Compound	System	Functional	Remark	Initial-state ΔBE(In 1s) vs. the In mean in the defect-free film [eV]	ΔEB(In 1s, initial state) with respect to the same site in the defect-free cell [eV]
amorphous In-Zn oxide (In:Zn = 2:1)	In atom (bonded to 5 O and 1 H; to 6 O without the defect; 2.05 Å from the defect) at an O vacancy holding one H (charge -1; as H on metal; the missing O was bonded to 4 In; nearest metals In at 2.0 Å, In at 2.2 Å, In at 2.3 Å, In at 2.6 Å and Zn at 3.5 Å)	r2SCAN	not checked against measurements; a learned potential made the glass; it may ionize in a larger cell; metals trap two of the electrons, and in HSE06 such forms are almost never as stable as charge +1; without the cell's charged background, about 0.2 eV higher per unit of positive charge; with the core hole its sign may differ	0.23	0.20
amorphous indium-gallium oxide (2:1 In:Ga)	In atom (neighbours O at 2.11, 2.12, 2.16, 2.19, 2.29 and 2.35 Å; nearest metal Ga at 3.05 Å; 2.94 Å from the defect) at interstitial H (charge +1; as a hydroxyl; nearest metals Ga at 2.4 Å, Ga at 2.4 Å, Ga at 2.4 Å, In at 2.8 Å and In at 2.9 Å)	r2SCAN	not checked against measurements; a learned potential made the glass; without the cell's charged background, about 0.2 eV higher per unit of positive charge; with the core hole its sign may differ	0.17	0.42